## Sc-doped Σ9 (114)[1-10] symmetric tilt grain boundary in bcc Mo, areal solute density 1.19 atoms/nm²
RPBE results
remark: the same calculation in r2SCAN missed its lab check
energy change on moving the solute from its most stable bulk Mo site to the most stable segregation site (negative if bound): -1.31 eV